Calculated properties

When Sn$_{9}$As$_{6}$OS$_{2}$ (No. 1) is calculated with DFT (r2SCAN), the volumetric mass density is 5.70 g/cm^3, the E$_{coh}$ is 3.28 eV/atom and the density of states at the Fermi level is 0.186 per eV per atom.
We ran r²SCAN+rVV10 on CrSn$_{2}$O$_{4}$(PO$_{4}$)$_{2}$ (No. 14) and found that its atomic volume is 13 Å3/atom.
We ran DFT (r2SCAN) on RbBaSbO$_{4}$ (No. 19) and found that its net magnetization is 0.0 Bohr magnetons per atom.
When NiTe (P63/mmc) is measured, the bulk modulus is 103 GPa. We ran DFT (r2SCAN) on NiTe (R3m) and found that its B$_{0}$ is 92 GPa.
We ran DFT (r2SCAN) on CdBe2S3 (Cmc21) and found that its net magnetization is 0.0 Bohr magnetons per atom.
We ran DFT (r2SCAN) on Na2O (Pnma) and found that its computed bandgap energy is 2.7 eV.
When Zn$_{2}$GeSiP$_{4}$ (No. 82) is calculated with the study of doping limits (r²SCAN, against HSE06's band edges), the upper limit of the Fermi level under n-type doping, measured down from the CBM is 0.09 eV and the p-type pinning energy relative to the VBM is -0.05 eV.
We ran DFT (r2SCAN) on ThH2S (Pmmn) and found that its E$_{f}$ is -1.3 eV/atom.
We ran r²SCAN+rVV10 on KBa$_{2}$Mg$_{2}$Mn$_{3}$As$_{5}$ (No. 129) and found that its G is 26 GPa and its Young's modulus is 66 GPa.
When Ca$_{2}$Sn$_{3}$GeP$_{4}$ (No. 166) is calculated with DFT (r2SCAN), the B$_{0}$ is 50 GPa.
We ran DFT (r2SCAN) on the (0001) surface plane of BiScO$_{3}$ (No. 148) and found that its E$_{ads}$(H$_{2}$O) is -0.48 eV.
We ran DFT (r2SCAN) on MgTiPd2 (Fm-3m) and found that its net magnetization is 0.0 Bohr magnetons per atom.
We ran r²SCAN (on a learned potential's structures, which DFT didn't relax again where its forces were small, with any size correction from that potential's own relaxations) on Pr2Ti3O9 (C2) (remark: here with no correction for the supercell's size) and found that its diffusion barrier of interstitial copper along the most favourable path is 0.39 eV.
We ran r²SCAN+rVV10 on the (001) surface plane of MgHg$_{2}$CdTe$_{4}$ (No. 121) and found that its IP is 5.6 eV.
When Li2V2Mo3S10 (Cmcm) is calculated with DFT (r2SCAN), the net magnetization is 0.0 Bohr magnetons per atom.
When Sc$_{3}$ZrTiN$_{5}$ (No. 107) is calculated with DFT (PBEsol), the computed bandgap energy is 0.0 eV.
When BiGaS$_{3}$ (No. 164) is calculated with r²SCAN+rVV10, the atomic volume is 24 Å3/atom.
We ran DFT (r2SCAN) on Pd$_{3}$CuS (No. 9) and found that its B$_{0}$ is 144 GPa.
When AgAlSeS (No. 33) is calculated with r²SCAN+rVV10, the volumetric mass density is 4.51 g/cm^3, the formation energy with respect to competing phases is 3 meV/atom and the E$_{coh}$ is 3.97 eV/atom.
We ran r²SCAN+U on MnTi$_{3}$O$_{8}$ (No. 12) and found that its atomic volume is 12 Å3/atom.
We ran HSEsol on Mg$_{31}$BeSe$_{32}$ (No. 215) and found that its net magnetization is 0.0 Bohr magnetons per atom.
When Sc$_{2}$Ti$_{2}$N$_{3}$ (No. 166) is calculated with DFT-LDA, the volumetric mass density is 4.80 g/cm^3, the formation energy with respect to competing phases is 50 meV/atom and the density of states at the Fermi level is 0.58 per eV per atom.
We ran DFT (r2SCAN) on Pt$_{5}$Au$_{4}$B (No. 63) and found that its net magnetization is 0.0 Bohr magnetons per atom.
We ran DFT (r2SCAN) on ThGe2 (Cmcm) and found that its E$_{f}$ is -0.7 eV/atom.
When CsSc$_{3}$O$_{5}$ (No. 38) is calculated with DFT (r2SCAN), the computed smallest valence-to-conduction band separation at the same k-point is 4.31 eV.
We ran hybrid DFT (HSE06) on CaMg$_{3}$CdTe$_{5}$ (No. 4) and found that its computed smallest valence-to-conduction band separation at the same k-point is 3.06 eV and its computed band gap including spin-orbit coupling is 2.81 eV.
When SiTe$_{3}$O$_{8}$ (No. 206) is calculated with hybrid DFT (HSE06), the atomic volume is 13 Å3/atom.
When SnSiF$_{6}$ (No. 148) is calculated with r²SCAN+rVV10, the net magnetization is 0.0 Bohr magnetons per atom.
When BaPdCd (No. 129) is calculated with DFT (PBEsol), the G is 15 GPa and the Young's modulus is 39 GPa.
We ran DFT (r2SCAN) on Li$_{2}$Sr$_{3}$Al$_{2}$ON$_{4}$ (No. 14) and found that its net magnetization is 0.0 Bohr magnetons per atom.
We ran DFT (r2SCAN) on D022 NbPd$_{3}$ and found that its E$_{f}$ is -0.4 eV/atom.
When Ti$_{3}$C$_{2}$O$_{2}$ (No. 166) is calculated with DFT (r2SCAN), the atomic volume is 11 Å3/atom.